First-principles data

Ca<sub>3</sub>Mg<sub>7</sub>Ag<sub>2</sub> intermetallic (#166)
functional: r²SCAN
hyperbolic bandwidth: 0.00 eV
mean imaginary dielectric constant ε₂ due to interband transitions at wavelengths of 800 to 2500 nm: 35